Simulation summary

K2Ag8MnAl5F28 (P2/m), (010) surface by the study of adsorption in HSE06+D4 (starting from r2SCAN+rVV10's structures) (remark: on one of two sides that nearly tie) → ΔE_ads(CO) at the HSE06-D4 level -0.87 eV
In3NaSe3 (Pnnm) by r2SCAN+rVV10 → Eb (hydrogenic donor) 13.6 meV, aB* of a hydrogen-like donor 29.5 Å, effective static dielectric constant seen by a point charge 17.8
Mo3BaTe3 (P6_3/m) by r2SCAN+rVV10 → net magnetization 0.00 μB per atom
Ag3Sr2Se4 (P-3m1) by r²SCAN → mass density 5.62 g/cm³, formation energy ΔEcp relative to the most competing phases 85 meV per atom, cohesion energy 3.52 eV atom⁻¹, DOS at the Fermi level 0.53 per eV per atom
Heusler Co2MnTi by r²SCAN → modulus of rigidity (G) 97 GPa, elastic modulus 244 GPa
AuLa2Rb3S4 (P2_1/c) by r2SCANh → net magnetization 0.00 μB per atom
HfBeAg2Te4 (P-42m) by HSE → calculated minimum direct energy gap 2.36 eV, calculated band-gap energy (incl. SOC) 1.87 eV, mass density 6.02 g/cm³, formation energy ΔEcp relative to the most competing phases 19 meV per atom
V2S3 (P21/m) by r²SCAN → E_form -1.22 eV atom⁻¹